## a free-standing (001) film of 6 cation layers cut from polar orthorhombic (Pca21) HfO2, polar axis c, with 1 NH3 taken up on each face per 26 Å² cell, faces named by its polarization as cut
r2SCAN+rVV10 results
remark: not checked against measurements; the film left that phase as it relaxed, and what it became depends on the search
excess stress per face along the cell's 5.01 Å edge (positive if tensile): -8.25 N/m
excess stress per face perpendicular to the cell's 5.01 Å edge (positive if tensile): -5.97 N/m
magnitude of the shear excess stress per face along the cell's 5.01 Å edge: 0.39 N/m